First-principles data

1. SnSi3 (Pmmn), -4.5% uniaxial strain along [010]: PBEsol on HSE06 bands + spin-orbit coupling (remark: doubtful) mean mobility of electrons over crystal directions at 300 K 423.4 cm²/(V s), electron mobility μe in the loading direction at T = 300 K 271.2 cm²/(V s), average electron mobility perpendicular to the stress at 300 K 499.5 cm²/(V s), Tr(μh)/3 at T = 300 K 2167 cm²/(V s), hole mobility parallel to the applied stress at 300 K 3939 cm²/(V s), average hole mobility perpendicular to the stress at 300 K 1282 cm²/(V s)